DFT results

| Formula | Space group | System | Method | Remark | Result |
|---|---|---|---|---|---|
| tetragonal CuPd2Sc | P4/mmm | Co_Cu defect, substitution level 1/8 | r2SCAN+rVV10 | doubtful | density of states within about 0.4 eV of the Fermi level 0.168 states/eV per atom |
| triclinic Ca3Pd2Sn3 | P-1 | V_Sn^{0} defect (3-fold site), 32-atom cell, chemical potentials of the pure elements | PBEsol | - | formation energy 2.4 eV |
| triclinic CdHgSSe2Zn | P1 | - | r²SCAN | - | elastic Debye temperature 200.5 K |
| Mg2Zn2S3Se | Amm2 | - | PBEsol | - | highest zone-centre vibration of the computed cell 345.4 cm⁻¹ |
| Sc8C2O | C2/m | (110) surface, 5.6 Å film | HSE06 | - | calculated band gap 0.0 eV |
| rhombohedral P3Sb | R3 | - | PET-OMat-S (machine-learned potential) | - | elastic constant C44 32.86 GPa; Poisson's ratio (Hill average) 0.144; longitudinal speed of sound in a polycrystal 3.878 km/s; transverse speed of sound in a polycrystal 2.499 km/s; elastic Debye temperature 286.4 K |
| TiTa2B4 | Immm | Nb substituting for Ta, 1 in 10 | PBEsol | - | substitution energy 0.0 eV |
| MgRh2In | P4/mmm | neutral Mg vacancy, 32-atom cell, from the pure elements | optB88-vdW | doubtful: it includes the strain energy of another functional's geometry | formation energy 3.1 eV |